Relaxed structures from a DFT study of a Si vacancy near the interface of HfO2/SiO2 on Si(110)

They can include metastable forms and reference structures, such as a clean host or a free molecule. Learned potentials proposed many of the starting structures, and made any amorphous part.

A periodic cell (H4Hf34O130Si121, charge +1, net moment 1 μB), relaxed in r2SCAN:
289
Lattice="10.8885 0 0 0 11.549 0 -0.6497 0.8591 35.8661" pbc="T T T"
Si 6.78 7.706 0.149
O 2.243 7.833 0.109
Si 8.042 5.655 0.167
Si 2.553 6.178 0.177
Si 2.703 9.457 0.215
Si 7.815 9.84 0.23
Si 6.446 0.215 0.41
Si 2.517 2.008 0.358
Si 6.696 3.745 0.377
Si 8.096 1.849 0.474
Si 1.214 4.059 0.464
Si 1.246 11.445 0.497
Si 3.996 5.897 2.096
Si 9.331 5.803 2.177
Si 5.452 7.747 2.167
Si 3.992 9.616 2.197
Si 9.278 9.749 2.18
Si 5.173 0.089 2.325
Si 3.861 2.022 2.296
Si 9.478 1.96 2.34
Si 5.291 3.902 2.263
Si 10.742 3.934 2.347
Si 10.572 7.787 2.294
Si 10.794 11.56 2.404
Si 8.017 5.842 4.148
Si 2.591 5.882 4.077
Si 1.166 7.776 4.128
Si 2.595 9.649 4.138
Si 2.529 2.023 4.224
Si 8.014 2.004 4.197
Si 6.646 3.932 4.193
Si 1.215 3.969 4.245
Si 6.687 7.769 4.158
Si 8.004 9.714 4.168
Si 6.638 11.635 4.179
Si 1.256 11.589 4.271
Si 3.927 2.025 6.117
Si 9.382 2.021 6.135
Si 5.281 3.95 6.108
Si 3.916 5.876 6.062
Si 9.375 5.869 6.082
Si 5.297 7.779 6.065
Si 10.744 7.788 6.102
Si 3.943 9.697 6.085
Si 9.37 9.712 6.104
Si 5.28 11.644 6.097
Si 10.74 11.63 6.135
Si 10.742 3.957 6.174
Si 2.58 2.036 8.048
Si 6.642 3.958 8.033
Si 2.586 5.873 8.041
Si 8 5.887 7.999
Si 1.23 7.809 8.03
Si 6.619 7.793 8.004
Si 2.594 9.725 8.035
Si 7.982 9.716 8.028
Si 1.236 11.648 8.011
Si 6.635 11.659 8.023
Si 8.008 2.036 8.067
Si 1.219 3.956 8.107
Si 9.419 5.914 9.877
Si -0.132 7.837 9.949
Si 5.256 7.805 9.934
Si 9.356 9.736 9.948
Si 10.704 11.649 9.85
Si 5.276 11.673 9.947
Si 9.408 2.044 9.988
Si 3.901 2.059 10.002
Si -0.153 3.992 10.046
Si 5.316 3.951 9.986
Si 3.92 5.854 10.012
Si 3.916 9.746 10.009
Si 1.125 11.672 11.74
Si 2.379 2.105 11.841
Si 6.856 3.954 11.796
Si 8.096 5.928 11.778
Si 6.708 7.809 11.768
Si 6.674 11.703 11.828
Si 1.242 7.801 11.873
Si 8.04 9.757 11.918
Si 8.114 1.993 11.964
Si 2.554 5.877 11.977
Si 2.52 9.778 11.953
Si 1.034 4.006 12.115
Si 5.379 4.037 13.532
Si 5.158 0.374 13.584
Si 3.836 2.282 13.601
Si 5.39 7.955 13.672
Si 4.097 9.866 13.732
Si -0.129 11.681 13.693
Si 4.079 5.949 13.798
Si 9.282 5.953 13.792
Si -0.075 7.743 13.793
Si 9.498 9.655 13.826
Si 9.22 1.86 14.111
Si 10.446 3.953 14.154
O 1.229 11.854 14.671
H 5.904 0.615 14.821
H 8.275 6.163 14.873
O 6.365 8.322 14.948
O 3.289 2.721 15.135
O 5.635 3.895 15.207
O 0.818 7.772 15.213
O 3.504 5.42 15.288
O 8.757 9.336 15.276
O 8.243 1.452 15.409
O 3.859 9.665 15.366
O 0.248 4.212 15.667
Si 4.106 3.978 15.845
Si 7.278 9.219 15.924
O 6.846 10.773 16.15
Si 1.253 11.528 16.242
O 0.426 10.144 16.386
Si 7.611 0.578 16.645
Si 0.913 8.612 16.583
Si 3.444 9.895 16.888
O 2.706 11.34 16.913
O 0.514 1.136 17.037
Si -0.127 4.498 17.203
O 2.412 8.67 17.203
O 7.2 8.468 17.341
O 4.043 3.889 17.442
O 9.415 5.396 17.376
O 6.527 1.419 17.543
O -0.057 8.035 17.715
O 8.786 11.665 17.673
O 10.419 3.166 18.05
O 1.068 5.25 18.012
O 4.526 9.923 18.098
Si 0.481 1.928 18.417
Si 8.643 5.765 18.725
O 7.052 5.889 18.653
O 1.938 2.322 19.038
Si 6.501 1.821 19.12
O 8.973 7.343 19.194
Hf 6.854 7.953 19.168
Si 10.473 8.019 19.268
O 7.294 3.186 19.361
Hf 3.639 3.724 19.355
Hf 9.113 11.167 19.529
Si 1.245 5.549 19.617
O -0.11 1.035 19.675
O 4.777 7.947 19.692
Si 4.208 9.519 19.656
O 4.995 2.076 19.78
O 2.833 5.599 19.858
O 7.686 9.654 19.882
O 7.252 0.644 19.997
O 0.57 6.982 20.019
O 10.364 9.466 20
O 8.996 4.997 20.114
O 2.706 9.829 20.121
O 0.582 4.351 20.485
O 5.014 4.786 20.523
Hf 6.992 4.564 20.749
O 5.179 10.197 20.759
O 6.693 6.721 21.009
Hf 1.582 1.536 21.115
O 2.981 3.008 21.177
Hf 4.477 6.66 21.401
Hf 6.876 10.799 21.607
O 9.013 11.334 21.587
O 3.156 0.533 21.78
Hf 10.096 4.636 21.93
Hf 4.576 2.144 22.002
O 3.098 8.016 22.024
O 6.387 3.089 22.107
O 9.544 7.513 22.1
Hf 2.488 10.051 22.13
O 0.702 11.254 22.053
Hf 9.973 9.481 22.251
O 8.093 5.049 22.564
O 7.744 9.241 22.574
O 9.437 2.85 22.707
O 5.661 12.064 22.686
O 3.371 5.614 22.803
Hf 7.724 7.173 22.773
O 1.011 2.192 22.918
O 0.943 8.835 22.938
O 0.506 5.584 22.957
O 5.594 7.449 23.072
Hf 10.142 0.891 23.32
Hf 1.768 7.026 23.418
O 3.81 10.127 23.738
O 3.732 2.922 23.771
Hf 7.582 2.933 23.791
O 8.265 1.016 24.045
O 9.741 10.466 23.969
O 5.924 4.777 24.453
Hf 3.954 4.881 24.543
Hf 4.867 8.568 24.556
Hf 5.007 11.75 24.648
O 8.295 6.886 24.743
O 6.334 10.212 24.697
Hf 1.902 2.333 24.81
O 3.323 7.218 24.813
O 6.052 1.965 24.869
O 0.195 1.155 25.121
O 2.027 4.314 25.317
O 0.647 6.842 25.281
O 3.168 0.844 25.389
Hf 8.305 10.594 25.529
O 7.938 3.625 25.669
Hf 7.088 5.559 25.966
O 5.831 7.193 25.982
Hf 9.798 7.44 26.047
O 9.87 9.344 26.231
O 4.49 9.381 26.519
O 8.875 12.073 26.623
O 3.81 5.503 26.655
O 5.346 11.947 26.73
Hf 6.48 2.456 26.826
Hf 1.643 5.779 26.838
O 1.601 2.12 26.998
O 7.376 9.843 27.187
Hf -0.113 12.115 27.172
O 4.431 2.649 27.326
O 8.57 6.233 27.266
O 6.202 4.419 27.404
Hf 4.364 7.463 27.381
Hf 3.274 0.916 27.519
O 2.391 7.675 27.493
O 1.695 10.926 27.47
O 0.086 4.629 27.595
O 0.009 7.245 27.819
Hf 5.675 10.281 27.899
Hf 1.028 9.109 28.204
Hf 4.361 4.353 28.432
O -0.408 1.806 28.62
O 7.113 1.928 28.609
O 2.4 4.71 28.552
O 10.351 10.413 28.749
Hf 1.036 3.134 28.759
Hf 9.721 5.77 28.862
O 5.011 8.684 28.911
O 4.881 6.234 28.991
O 4.387 11.61 29.101
O 2.667 1.989 29.4
O 8.143 5.048 29.946
O 1.779 9.02 29.953
O 8.328 11.636 29.977
Si 7.516 1.469 30.098
O 0.047 4.457 30.223
O 9.74 7.241 30.173
Si 9.702 10.826 30.188
O 4.794 3.523 30.317
O 7.157 8.11 30.491
Hf 5.309 7.45 30.554
Hf 4.228 1.331 30.673
O 8.441 2.609 30.854
O 6.171 1.221 30.958
Si 8.674 8.09 31.017
O -0.066 11.722 30.953
O 9.322 9.568 31.136
Si 8.093 4.129 31.233
O 3.978 8.585 31.428
Si 2.38 8.694 31.423
O 4.838 5.815 31.708
Si 0.072 4.174 31.812
Si 5.171 4.26 31.754
O 1.749 7.273 31.892
O 0.238 2.609 31.983
O 6.769 4.185 32.123
O 3.487 11.896 32.213
Si -0.074 1.047 32.297
O 9.384 4.76 32.36
O 8.47 7.357 32.471
O 1.877 9.796 32.474
O 4.387 3.186 32.737
O 1.208 4.897 32.672
O 9.336 0.948 32.928
Si 1.343 6.444 33.189
Si 2.404 11.155 33.163
O 1.109 12.126 33.278
Si 9.202 6.293 33.385
O -0.187 6.772 33.653
Si 4.312 2.978 34.373
Si 8.902 0.908 34.478
O 2.315 6.677 34.458
O 8.353 6.074 34.707
O 2.849 10.746 34.684
O 8.001 11.133 34.723
O 2.762 2.933 34.819
O 5.022 1.603 34.874
O 8.202 2.321 34.888
O 5.05 4.309 34.942
H 5.139 8.538 34.895
H -0.376 4.706 35.189
O -0.632 12.301 35.296

A periodic cell (H4Hf34O130Si121, charge +1, net moment 1 μB), relaxed in r2SCAN:
289
Lattice="10.8885 0 0 0 11.549 0 -0.6497 0.8591 35.8661" pbc="T T T"
Si 2.653 9.827 0.041
Si 6.76 7.764 0.182
Si 7.92 9.898 0.226
Si 8.139 5.822 0.281
Si 6.798 3.852 0.392
Si 1.278 0.162 0.51
Si 6.528 0.262 0.456
Si 8.142 1.936 0.524
Si 2.68 2.091 0.47
Si 1.894 4.253 0.987
O 1.079 7.389 1.127
Si 5.208 7.571 2.042
Si 3.887 9.554 2.108
Si 9.419 9.666 2.141
Si 3.751 5.53 2.179
Si 9.592 1.991 2.345
Si 5.391 3.825 2.326
Si 9.389 5.78 2.299
Si 10.792 7.666 2.278
Si 5.234 11.481 2.338
Si 4.011 1.903 2.386
Si 0.015 3.96 2.412
Si 10.842 11.552 2.415
Si 6.588 7.672 4.053
Si 2.608 9.603 4.134
Si 8.042 9.572 4.096
Si 8.092 1.95 4.193
Si 6.715 3.871 4.247
Si 2.608 5.784 4.247
Si 8.034 5.805 4.206
Si 1.215 7.713 4.241
Si 6.731 11.544 4.159
Si 2.587 1.969 4.265
Si 1.287 11.554 4.291
Si 1.227 3.899 4.397
Si 5.332 3.886 6.148
Si 9.379 5.829 6.144
Si 5.328 7.727 6.056
Si 9.361 9.629 6.091
Si 3.98 9.662 6.073
Si 5.355 11.581 6.086
Si 10.744 11.553 6.134
Si 9.389 1.948 6.173
Si 3.98 1.964 6.151
Si 3.968 5.82 6.158
Si 10.762 7.731 6.164
Si 10.725 3.885 6.266
Si 8.015 5.839 8.049
Si 6.635 7.756 8.009
Si 2.626 9.683 8.031
Si 8.004 9.664 8.036
Si 1.243 11.597 8.013
Si 6.652 11.607 8.049
Si 2.601 1.978 8.063
Si 8.025 1.974 8.1
Si 6.667 3.909 8.078
Si 2.608 5.823 8.098
Si 1.259 7.772 8.068
Si 1.235 3.911 8.165
Si 9.437 5.888 9.917
Si 5.268 7.768 9.938
Si -0.168 11.601 9.857
Si 3.908 2.02 10.026
Si 9.423 2.008 10.017
Si 5.326 3.908 10.016
Si -0.106 7.802 9.978
Si 3.922 9.713 10.022
Si 9.368 9.701 9.963
Si 5.286 11.63 9.964
Si -0.134 3.948 10.095
Si 3.931 5.821 10.056
Si 2.378 2.066 11.849
Si 6.869 3.935 11.814
Si 8.109 5.908 11.809
Si 6.714 7.794 11.771
Si 1.124 11.639 11.753
Si 6.681 11.68 11.849
Si 1.248 7.778 11.907
Si 8.057 9.729 11.935
Si 8.126 1.963 11.983
Si 2.562 5.843 12.01
Si 2.534 9.744 11.969
Si 1.04 3.981 12.162
Si 5.389 4.012 13.542
Si 5.161 0.359 13.597
Si 3.83 2.271 13.606
Si 5.407 7.936 13.682
Si -0.127 11.667 13.704
Si 4.082 5.94 13.816
Si 9.283 5.939 13.823
Si -0.066 7.724 13.828
Si 4.1 9.853 13.759
Si 9.502 9.64 13.854
Si 9.216 1.849 14.128
Si 10.452 3.937 14.181
O 1.239 11.862 14.658
H 5.863 0.657 14.848
H 8.276 6.133 14.904
O 6.393 8.315 14.932
O 3.289 2.711 15.131
O 5.635 3.881 15.208
O 0.834 7.77 15.231
O 3.51 5.403 15.291
O 8.765 9.32 15.297
O 8.22 1.453 15.397
O 3.879 9.637 15.384
O 0.248 4.218 15.677
Si 4.107 3.962 15.859
Si 7.277 9.217 15.942
O 6.84 10.776 16.111
Si 1.261 11.542 16.235
O 0.439 10.154 16.363
Si 7.596 0.576 16.645
Si 0.916 8.625 16.6
Si 3.451 9.904 16.905
O 2.721 11.353 16.883
O 0.515 1.156 17.009
Si -0.15 4.512 17.214
O 2.412 8.687 17.218
O 7.17 8.476 17.349
O 4.042 3.878 17.441
O 9.388 5.407 17.355
O 6.51 1.42 17.528
O 8.781 11.658 17.644
O -0.072 8.058 17.712
O 10.392 3.169 18.035
O 1.039 5.275 18.007
O 4.53 9.95 18.107
Si 0.466 1.939 18.402
O 7.03 5.913 18.638
Si 8.62 5.787 18.709
O 1.917 2.343 19.014
Si 6.482 1.838 19.112
O 8.958 7.362 19.174
Hf 6.828 7.969 19.2
O 7.27 3.209 19.33
Si 10.453 8.037 19.27
Hf 3.628 3.752 19.367
Hf 9.094 11.17 19.519
O -0.124 1.032 19.642
Si 1.228 5.573 19.616
O 4.749 7.959 19.68
Si 4.203 9.536 19.668
O 4.977 2.094 19.762
O 2.816 5.622 19.835
O 7.68 9.666 19.875
O 7.235 0.656 19.976
O 0.559 7.009 20.012
O 10.352 9.484 19.99
O 8.981 5.015 20.089
O 2.703 9.865 20.115
O 0.563 4.386 20.484
O 4.997 4.822 20.51
Hf 6.976 4.593 20.729
O 5.193 10.189 20.763
O 6.683 6.756 21.004
Hf 1.572 1.532 21.092
O 2.964 3.022 21.149
Hf 4.456 6.692 21.42
Hf 6.874 10.826 21.623
O 8.999 11.351 21.552
O 3.143 0.55 21.788
Hf 10.077 4.694 21.93
Hf 4.56 2.175 21.999
O 3.058 8.032 22.015
O 0.687 11.269 22.016
O 6.368 3.119 22.069
O 9.522 7.517 22.089
Hf 2.459 10.066 22.134
Hf 9.958 9.499 22.253
O 8.063 5.08 22.538
O 7.748 9.261 22.58
O 5.633 12.085 22.642
O 9.415 2.913 22.686
O 3.356 5.642 22.794
Hf 7.712 7.185 22.803
O 0.981 2.232 22.85
O 0.487 5.61 22.989
O 0.918 8.854 22.952
O 5.575 7.466 23.076
Hf 10.107 0.938 23.27
Hf 1.744 7.051 23.452
O 3.722 2.971 23.734
O 3.764 10.119 23.738
Hf 7.555 2.985 23.764
O 8.212 1.051 23.944
O 9.731 10.539 23.923
O 5.945 4.79 24.438
Hf 3.977 4.912 24.53
Hf 4.859 8.583 24.581
O 6.275 10.223 24.638
Hf 4.94 11.768 24.595
O 6.021 1.974 24.81
Hf 1.856 2.39 24.762
O 8.296 6.868 24.754
O 3.301 7.221 24.823
O 0.145 1.233 25.052
O 3.095 0.885 25.281
O 2.028 4.378 25.26
O 0.623 6.901 25.351
Hf 8.251 10.641 25.477
O 7.929 3.629 25.648
Hf 7.106 5.562 26.005
O 5.821 7.199 25.987
Hf 9.757 7.472 26.123
O 9.736 9.371 26.109
O 4.446 9.362 26.527
O 8.835 12.143 26.539
O 3.842 5.51 26.633
O 5.238 11.933 26.64
Hf 6.437 2.446 26.761
Hf 1.682 5.765 26.797
O 1.549 2.198 26.921
Hf -0.152 0.659 27.111
O 7.316 9.926 27.132
O 4.394 2.677 27.228
O 8.537 6.262 27.312
Hf 3.197 0.95 27.424
O 6.21 4.389 27.404
Hf 4.359 7.465 27.405
O 1.676 10.989 27.358
O 2.36 7.647 27.549
O 0.088 4.778 27.605
Hf 5.623 10.319 27.886
O -0.179 7.524 27.984
Hf 1.055 9.184 28.199
Hf 4.367 4.335 28.403
O 6.91 1.717 28.507
O -0.465 1.918 28.534
O 2.42 4.701 28.489
O -0.51 10.564 28.605
Hf 0.99 3.215 28.777
O 5.055 8.687 28.921
Hf 9.699 5.842 28.977
O 4.878 6.219 28.99
O 4.276 11.6 29
O 2.602 1.999 29.287
O 8.175 4.8 29.738
O 8.197 11.469 29.83
Si 7.394 1.307 29.987
O 1.728 9.188 29.98
Si 9.672 10.866 30.044
O 0.17 4.596 30.213
O 4.688 3.476 30.297
Hf 4.162 1.338 30.543
O 9.553 7.014 30.555
Hf 5.256 7.42 30.585
O 8.378 2.39 30.658
O 7.1 8.064 30.707
O 6.077 1.084 30.889
O 9.439 9.525 30.881
O -0.201 11.831 30.872
Si 8.13 3.927 31.087
Si 8.631 8.161 31.193
O 3.814 8.432 31.428
Si 2.24 8.72 31.451
Si 5.18 4.206 31.712
O 4.863 5.764 31.697
O 0.456 2.689 31.835
Si -0.018 4.248 31.811
O 6.761 4.023 31.924
O 1.377 7.42 31.884
O 9.297 4.353 32.145
O 3.412 11.977 32.084
Si -0.083 1.19 32.192
O 1.907 9.839 32.56
O 4.416 3.218 32.787
O 8.499 8.076 32.813
O 9.362 1.182 32.92
O 0.797 5.168 32.882
Si 2.383 11.28 33.091
Si 0.698 6.788 33.21
O 1.034 12.162 33.201
Si 9.509 7.561 33.942
Si 4.406 3.045 34.408
Si 8.947 1.09 34.465
O 1.475 7.51 34.528
O 2.959 11.094 34.61
H 5.276 8.536 34.812
O 10.131 8.854 34.781
O 8.128 11.259 34.758
O 5.117 1.675 34.936
O 8.138 2.433 34.898
O 2.868 3.009 34.911
O 5.152 4.379 34.975
O 8.648 6.625 34.969
O -0.587 1.109 35.308
Si 0.745 8.697 35.437
H 0.695 5.68 35.614

A periodic cell (H4Hf34O130Si121), relaxed in r2SCAN:
289
Lattice="10.8885 0 0 0 11.549 0 -0.6497 0.8591 35.8661" pbc="T T T"
Si 6.836 3.916 0.324
Si 8.097 5.98 0.289
Si 6.697 7.939 0.256
Si 2.631 1.952 0.354
Si 0.994 3.655 0.45
Si 7.909 9.993 0.38
Si 6.482 0.324 0.505
Si 8.159 1.946 0.539
Si 1.443 9.873 1.343
Si 3.696 5.994 1.93
Si 5.234 4.087 2.139
Si 5.119 7.919 2.104
Si 9.46 6.04 2.231
Si 3.867 2.139 2.335
Si 10.759 8.157 2.306
Si 5.09 0.157 2.368
Si 9.527 1.977 2.402
Si 10.696 4.002 2.412
Si 3.645 9.814 2.376
Si 9.159 9.867 2.419
Si 10.836 11.496 2.493
Si 6.627 4.075 4.098
Si 2.514 6.001 4.078
Si 7.991 6.025 4.127
Si 6.473 7.859 4.116
Si 6.531 0.18 4.247
Si 7.958 2.068 4.196
Si 2.502 2.134 4.263
Si 1.175 4.073 4.29
Si 1.14 7.937 4.286
Si 7.822 9.781 4.302
Si 1.199 0.162 4.417
Si 2.564 9.801 4.449
Si 5.274 4.063 6.071
Si 3.857 5.961 6.066
Si 9.282 5.987 6.122
Si 5.235 7.854 6.123
Si 5.234 0.217 6.194
Si 10.632 0.202 6.216
Si 3.892 2.147 6.154
Si 9.285 2.138 6.172
Si 10.66 4.068 6.193
Si 10.661 7.891 6.189
Si 9.274 9.806 6.182
Si 3.944 9.804 6.295
Si 6.582 4.058 8.046
Si 1.172 0.2 8.065
Si 6.595 0.218 8.101
Si 2.522 2.145 8.073
Si 7.952 2.147 8.122
Si 1.143 4.053 8.131
Si 2.529 5.954 8.057
Si 7.948 5.975 8.056
Si 1.179 7.899 8.087
Si 6.571 7.874 8.051
Si 7.918 9.808 8.108
Si 2.531 9.824 8.161
Si 9.372 5.996 9.925
Si 10.652 11.735 9.905
Si 3.842 2.148 10.03
Si 9.363 2.134 10.03
Si 5.262 4.035 10.001
Si 3.865 5.934 10.034
Si -0.18 7.918 9.997
Si 5.2 7.887 9.973
Si 9.309 9.819 10.009
Si 5.223 11.764 10.013
Si 10.687 4.078 10.082
Si 3.868 9.833 10.104
Si 6.812 4.029 11.809
Si 8.052 6.003 11.822
Si 6.663 7.881 11.8
Si 1.082 11.741 11.783
Si 2.324 2.179 11.865
Si 1.206 7.875 11.902
Si 6.634 11.784 11.889
Si 8.076 2.071 12.002
Si 2.509 5.949 12.001
Si 7.994 9.83 11.975
Si 2.479 9.853 12.033
Si 0.99 4.082 12.14
Si 5.328 4.107 13.533
Si 5.116 0.456 13.642
Si 3.787 2.352 13.613
Si 5.353 8.015 13.704
Si -0.158 11.726 13.736
Si 4.034 6.019 13.817
Si 9.248 6.01 13.832
Si -0.1 7.795 13.816
Si 4.072 9.937 13.789
Si 9.464 9.7 13.872
Si 9.197 1.915 14.136
Si 10.416 4.008 14.171
O 1.22 11.868 14.694
H 5.812 0.742 14.9
H 8.25 6.222 14.919
O 6.343 8.336 14.979
O 3.245 2.792 15.145
O 5.599 3.958 15.203
O 0.837 7.826 15.205
O 3.471 5.485 15.309
O 8.74 9.342 15.321
O 8.214 1.496 15.421
O 3.865 9.724 15.422
O 0.245 4.248 15.668
Si 4.076 4.04 15.856
Si 7.252 9.24 15.956
O 6.82 10.802 16.117
Si 1.239 11.555 16.269
O 0.416 10.17 16.422
Si 7.593 0.592 16.642
Si 0.919 8.64 16.593
Si 3.438 9.937 16.942
O 0.485 1.178 17.023
O 2.682 11.375 16.964
Si -0.134 4.528 17.205
O 2.409 8.703 17.229
O 4.038 3.932 17.446
O 9.398 5.414 17.357
O 7.168 8.516 17.382
O 6.52 1.424 17.552
O 8.772 11.65 17.647
O -0.059 8.024 17.692
O 1.058 5.284 18.003
O 10.411 3.199 18.055
O 4.532 9.957 18.137
Si 0.472 1.958 18.414
Si 8.645 5.783 18.718
O 7.052 5.906 18.668
O 1.936 2.337 19.015
Si 6.52 1.819 19.133
O 8.984 7.356 19.18
Hf 6.856 7.96 19.215
Si 10.487 8.022 19.25
O 7.32 3.183 19.357
Hf 3.662 3.749 19.365
Hf 9.129 11.152 19.505
Si 1.258 5.569 19.609
O -0.112 1.037 19.651
O 4.778 7.923 19.682
Si 4.242 9.504 19.689
O 5.013 2.082 19.773
O 2.844 5.602 19.841
O 7.732 9.635 19.929
O 7.268 0.627 19.995
O 0.597 7.009 20.007
O 10.396 9.467 19.975
O 9.009 5.012 20.096
O 2.747 9.838 20.151
O 0.587 4.394 20.487
O 5.034 4.817 20.515
Hf 7.01 4.58 20.733
O 5.255 10.122 20.787
O 6.718 6.758 21.046
Hf 1.634 1.484 21.068
O 3.007 2.986 21.146
Hf 4.518 6.675 21.452
O 9.058 11.308 21.541
Hf 6.938 10.785 21.644
O 3.197 12.063 21.819
Hf 10.11 4.699 21.932
Hf 4.602 2.146 21.997
O 3.111 7.994 22.029
O 0.748 11.231 21.98
O 6.404 3.093 22.066
O 9.556 7.456 22.096
Hf 10.02 9.45 22.235
Hf 2.506 10.026 22.162
O 8.082 5.049 22.539
O 5.667 12.04 22.616
O 9.459 2.91 22.685
O 7.852 9.247 22.677
O 1.026 2.204 22.807
O 3.423 5.602 22.81
Hf 7.756 7.141 22.849
O 0.964 8.802 22.942
O 0.54 5.567 23.012
O 5.629 7.435 23.149
Hf 10.16 0.914 23.205
Hf 1.803 7.001 23.457
O 3.767 2.944 23.732
Hf 7.599 2.935 23.744
O 8.231 0.98 23.839
O 3.778 10.024 23.796
O 9.872 10.541 23.887
O 6 4.714 24.477
Hf 4.035 4.891 24.565
O 6.278 10.145 24.581
Hf 4.973 11.698 24.556
Hf 1.932 2.352 24.718
Hf 4.892 8.516 24.684
O 6.054 1.905 24.766
O 8.382 6.686 24.77
O 3.344 7.13 24.853
O 0.187 1.201 24.99
O 3.132 0.784 25.217
O 2.128 4.331 25.309
Hf 8.279 10.53 25.303
O 0.736 6.866 25.359
O 7.976 3.524 25.65
O 9.679 9.177 25.901
Hf 7.181 5.456 26.041
O 5.905 7.109 26.037
Hf 9.835 7.329 26.133
O 8.864 11.995 26.432
O 5.291 11.827 26.609
Hf 6.433 2.356 26.711
O 3.943 5.498 26.697
O 4.585 9.272 26.674
O 1.637 2.061 26.807
Hf 1.814 5.801 26.828
O 7.383 9.806 26.965
Hf -0.12 12.047 26.98
O 4.399 2.612 27.15
Hf 3.276 0.808 27.363
O 6.264 4.276 27.422
O 8.598 6.171 27.381
O 1.709 10.858 27.422
O 0.172 4.754 27.517
Hf 4.572 7.408 27.557
O 2.539 7.631 27.7
O -0.039 7.429 27.986
Hf 5.875 10.283 27.979
O -0.435 1.803 28.335
Hf 4.415 4.231 28.408
Hf 1.163 9.073 28.358
O 10.269 10.322 28.395
O 6.724 1.596 28.487
Hf 1.048 3.09 28.533
O 2.471 4.633 28.487
Hf 9.798 5.684 29.002
O 5.584 8.537 28.997
O 4.276 11.462 28.972
O 5.033 6.078 29.081
O 2.639 1.906 29.174
O 7.775 11.132 29.485
Si 9.318 10.57 29.692
O 8.272 4.646 29.761
Si 7.217 1.095 29.924
O 0.143 4.194 30.063
O 1.755 9.057 30.199
O 4.718 3.325 30.28
Hf 4.059 1.194 30.51
O 8.288 2.134 30.518
O 10.059 11.729 30.497
O 9.806 6.807 30.633
O 9.185 9.266 30.574
Hf 5.551 7.215 30.702
O 5.977 0.883 30.922
Si 8.194 3.672 31.041
O 4.059 8.288 31.314
O 7.365 7.568 31.415
Si 8.949 7.921 31.43
Si 2.485 8.466 31.549
Si 0.092 3.719 31.63
O 0.399 2.132 31.709
Si 5.247 4.028 31.695
O 4.945 5.589 31.732
Si -0.462 0.765 31.924
O 6.834 3.821 31.887
O 1.793 7.032 31.881
O 3.034 11.838 31.881
O 9.439 3.933 32.073
O 1.319 4.455 32.398
O 0.504 11.222 32.58
O 9.104 0.952 32.848
O 4.453 3.07 32.764
O 2.323 9.462 32.824
Si 2.07 11.057 32.909
Si 1.331 5.969 32.993
O 9.494 8.262 32.955
O -0.233 6.075 33.413
Si 9.919 7.285 34.186
Si 4.45 3.063 34.394
O 2.204 6.233 34.355
O 2.238 11.671 34.403
Si 9.051 1.02 34.462
O 5.33 4.367 34.824
O -0.283 1.132 34.885
O 2.94 3.23 34.93
O 8.547 6.862 34.919
H 5.234 8.776 34.868
O 5.057 1.665 34.967
O 8.274 2.344 34.989
O 8.357 11.214 35.044
H 10.183 4.266 35.286
O 0.193 7.662 35.332
Si 1.151 12.219 35.51
Si 1.4 6.543 35.777
